Simulation summary

OH-terminated α-cristobalite SiO2(101) (4.9 single silanols/nm²), etch step (*CH2)2(*O)SiF + HF(g) + NH3(g) → (*CH2)(*O)SiF2 + *CH3 + NH3(g) (HF breaking the Si-C back bond, with NH3 as the proton's relay; CH2 in place of two of the site's O neighbours), A = 1.63 nm² per surface cell
functional: RPBE//r2SCAN+rVV10
remark: r2SCAN+rVV10 missed its lab check on barriers; a higher saddle may lie on the way; the saddle covers only a later part of the step
barrier height measured from the adsorbed state: 2.42 eV
transition-state energy relative to the separated reactants: 1.52 eV